First-principles data

Bi6TeO12 (space group R-3), tellurium-on-bismuth antisite defect, at the allowed chemical potentials that minimize its formation energy by r²SCAN+rVV10 with HSE06 band edges -> formation energy with Fermi level at valence band top (charge +1) -1.24 eV, formation energy with Fermi level at valence band top (charge 0) 1.43 eV, formation energy with Fermi level at valence band top (charge -1) 3.08 eV
wurtzite AlN (space group P63mc), scandium–lithium defect pair (Sc_Al–Li_Al) by r²SCAN -> binding energy (positive if they attract) (Li_Al(+1) + Sc_Al(0) → Li_Al–Sc_Al(+1)) 0.04 eV, binding energy (positive if they attract) (Li_Al(0) + Sc_Al(0) → Li_Al–Sc_Al(0)) 0.13 eV, binding energy (positive if they attract) (Li_Al(-1) + Sc_Al(0) → Li_Al–Sc_Al(-1)) 0.09 eV, binding energy (positive if they attract) (Li_Al(-2) + Sc_Al(0) → Li_Al–Sc_Al(-2)) 0.13 eV
HfO2 (space group Pca21), zirconium replacing hafnium by HSE06 (remark: shallow levels aren't counted) -> highest stable charge 0 e, lowest stable charge -1 e
ZnTe (space group F-43m), native tellurium interstitial by r²SCAN+rVV10 with HSE06 band edges -> unpaired electrons (charge +1) 1, unpaired electrons (charge 0) 0.00